compound, symmetry, case, functional, remark, result
orthorhombic Pt1 Si2 Ti1, Pmn21, -, BEEF-vdW, -, DOS near EF (about ±0.2 eV) 0.417 states/eV per atom
trigonal P1 Te2 Y3, P-3m1, "(10-10) surface, 7.1 Å thick", r²SCAN, -, DOS near EF (about ±0.2 eV) 0.666 states/eV per atom
tetragonal Cu1 Sb2 Y1, P4/nmm, "(100) surface, 4.3 Å thick", TASK, -, DOS near EF (about ±0.2 eV) 0.076 states/eV per atom
BaRhPdSb2, P4/nmm, "(100) surface, 4.7 Å film", optB88-vdW, -, DOS near EF (about ±0.2 eV) 0.575 states/eV per atom
rhombohedral Ge2 V3 W3, R32, "(10-10) surface, 9.8 Å thick", GGA-PBEsol, -, DOS near EF (about ±0.2 eV) 0.834 states/eV per atom
Mg3Zr4, P63/m, "(0001) surface, 5.0 Å film", GGA-PBEsol, -, DOS near EF (about ±0.2 eV) 1.162 states/eV per atom
orthorhombic Fe1 La1 Si2, Cmcm, "(001) surface, 4.0 Å thick", HSE12s, -, DOS near EF (about ±0.2 eV) 0.323 states/eV per atom; spin polarisation in the vicinity of the Fermi level 16.62 %; largest local magnetic moment (spin contribution) 2.943 μB
tetragonal Cu5 Hf1 Sc4, P4/mmm, "(110) surface, 9.0 Å thick", HSE, -, DOS near EF (about ±0.2 eV) 0.723 states/eV per atom
hexagonal Ge2 Ti1, P6222, "(0001) surface, 11.3 Å thick", GAM, -, DOS near EF (about ±0.2 eV) 0.612 states/eV per atom
tetragonal C1 Ge4 Sn1, I-4m2, "(100) surface, 7.6 Å slab, dangling bonds saturated with H", PBEsol+D3(BJ), -, DOS near EF (about ±0.2 eV) 0.057 states/eV per atom
rhombohedral Al1 La2 Pt1, R3m, "(11-20) surface, 11.3 Å thick", GGA-PBEsol, -, DOS near EF (about ±0.2 eV) 0.975 states/eV per atom
orthorhombic Al3 Zr2, Fdd2, "(100) surface, 4.8 Å thick", N12, -, DOS near EF (about ±0.2 eV) 0.952 states/eV per atom
Al1 Cu1 Ir1 Ni1, -, "slab model of the (110) surface, t ≈ 8 Å, outermost Al atoms replaced with Co", GGA-PBEsol, -, DOS near EF (about ±0.2 eV) 0.960 states/eV per atom; spin polarisation in the vicinity of the Fermi level -42.54 %; largest local magnetic moment (spin contribution) 1.924 μB
tetragonal Ru1 Ti5, P4/mmm, "(110) surface, 6.4 Å thick", r²SCAN, -, DOS near EF (about ±0.2 eV) 1.334 states/eV per atom
RuB, P63/mmc, "(10-10) surface, 12.3 Å film", WC, -, DOS near EF (about ±0.2 eV) 0.432 states/eV per atom
tetragonal Fe1 Mo2 Ta3, P4/mmm, -, GGA-PBEsol, -, DOS near EF (about ±0.2 eV) 0.676 states/eV per atom; spin polarisation in the vicinity of the Fermi level 16.32 %; largest local magnetic moment (spin contribution) 0.956 μB
CrIr2, -, "(001) film, about 8 Å thick ({0001} on the underlying hexagonal axes)", SCAN+rVV10, -, DOS near EF (about ±0.2 eV) 1.059 states/eV per atom
hexagonal Ga1 Rh1 Zn2, P63/mmc, "(0001) surface, 11.9 Å thick", TM, -, DOS near EF (about ±0.2 eV) 0.488 states/eV per atom
tetragonal Ag1 Ba2 O4, I4/mmm, "(001) surface, 19.3 Å thick", HSE12s, -, DOS near EF (about ±0.2 eV) 0.060 states/eV per atom
orthorhombic Al3 Pd1, Pnma, "(100) surface, 16.8 Å thick", BEEF-vdW, -, DOS near EF (about ±0.2 eV) 0.335 states/eV per atom
Bi1 In1 Sn1, -, "slab model of the (100) surface, film thickness ~9 Å", GAM, doubtful, DOS near EF (about ±0.2 eV) 0.530 states/eV per atom
tetragonal Fe3 Pd5, P4/mmm, -, GGA-PBEsol, -, DOS near EF (about ±0.2 eV) 0.685 states/eV per atom; spin polarisation in the vicinity of the Fermi level -53.54 %; VRH shear modulus G 82.32 GPa; E_Hill 216.6 GPa; single-crystal elastic constant C11 335.5 GPa; single-crystal elastic constant C12 89.96 GPa
orthorhombic Ge3 Hf1 Pd3 Sc2, Amm2, "(010) surface, 5.8 Å thick", vdW-DF3-opt2, -, DOS near EF (about ±0.2 eV) 0.665 states/eV per atom
delta-Al3Ni2, P-3m1, "(11-20) surface, 6.0 Å film", DFT-LDA, doubtful, DOS near EF (about ±0.2 eV) 0.516 states/eV per atom
BaHfAu2Ga2, P-6m2, -, WC, -, DOS near EF (about ±0.2 eV) 0.495 states/eV per atom
V2MoO6, P42/mnm, "(001) surface, 16.5 Å film", GGA-PBEsol, -, DOS near EF (about ±0.2 eV) 0.596 states/eV per atom; largest local magnetic moment (spin contribution) 0.674 μB; spin polarisation in the vicinity of the Fermi level 40.04 %
Ni2AuIn, I-4m2, "(100) surface, 3.8 Å film", GGA-PBEsol, -, DOS near EF (about ±0.2 eV) 1.179 states/eV per atom; spin polarisation in the vicinity of the Fermi level -51.21 %; largest local magnetic moment (spin contribution) 0.390 μB
tetragonal La2 O5 Se2 Ta2, I4/mmm, "(101) surface, 8.0 Å thick", GGA-PBEsol, -, DOS near EF (about ±0.2 eV) 0.407 states/eV per atom
cubic Co1 Ni1 Zn2, Fm-3m, "(110) surface, 8.0 Å thick", BEEF-vdW, -, DOS near EF (about ±0.2 eV) 0.852 states/eV per atom; spin polarisation in the vicinity of the Fermi level -28.23 %; largest local magnetic moment (spin contribution) 1.243 μB
tetragonal In1 Pt4, I4/m, -, r²SCAN, -, DOS near EF (about ±0.2 eV) 0.972 states/eV per atom
Rh3Sn4, R-3m, -, SG4, -, DOS near EF (about ±0.2 eV) 0.446 states/eV per atom
B2 LaAg, -, "(110) surface, 15.9 Å thick", GGA-PBEsol, -, DOS near EF (about ±0.2 eV) 1.151 states/eV per atom